{"compound": "BaMnCuAs2", "space_group": "P4/nmm", "method": "r2SCAN", "ρ_calc [g/cm3]": 6.07, "energy above the lowest-energy combination of other phases [meV atom⁻¹]": 12, "cohesive energy (E_coh) [eV per atom]": 3.78, "D(EF) [per eV per atom]": 0.29}
{"compound": "hP16-WB3", "space_group": "P63/mmc", "method": "r2SCAN", "ρ_calc [g/cm3]": 9.81, "energy above the lowest-energy combination of other phases [meV atom⁻¹]": 11, "cohesive energy (E_coh) [eV per atom]": 6.94, "D(EF) [per eV per atom]": 0.06}
{"compound": "Co2FeAl", "space_group": "I4/mmm", "method": "r2SCAN", "ρ_calc [g/cm3]": 7.34, "energy above the lowest-energy combination of other phases [meV atom⁻¹]": 19, "cohesive energy (E_coh) [eV per atom]": 4.80, "D(EF) [per eV per atom]": 0.18}
{"compound": "K5Na7O6", "space_group": "C2, monoclinic", "method": "r2SCAN", "ρ_calc [g/cm3]": 2.45, "energy above the lowest-energy combination of other phases [meV atom⁻¹]": 61}
{"compound": "Ag3F8", "space_group": "P-1, triclinic", "method": "r2SCAN", "ρ_calc [g/cm3]": 4.75, "energy above the lowest-energy combination of other phases [meV atom⁻¹]": 11, "cohesive energy (E_coh) [eV per atom]": 2.63}
{"compound": "Mn2VO4", "space_group": "Cmc21, orthorhombic", "method": "r2SCAN", "ρ_calc [g/cm3]": 5.31, "energy above the lowest-energy combination of other phases [meV atom⁻¹]": 51, "cohesive energy (E_coh) [eV per atom]": 5.44}
{"compound": "sodium aurate", "space_group": "C2/m, monoclinic", "method": "r2SCAN+rVV10", "ρ_calc [g/cm3]": 8.03, "energy above the lowest-energy combination of other phases [meV atom⁻¹]": 10, "cohesive energy (E_coh) [eV per atom]": 3.58}
{"compound": "Bi2HgF8", "space_group": "C2/m, monoclinic", "method": "r2SCAN", "ρ_calc [g/cm3]": 8.46, "cohesive energy (E_coh) [eV per atom]": 3.41}